DFT results

RPBE//rev-vdW-DF2 run on C2 adsorbate on Al₃Ti(110), Al-terminated (remark: the same calculation in rev-vdW-DF2 missed its lab check) finished: formation energy referenced to gas-phase CH₄ and H₂ = 4.20 eV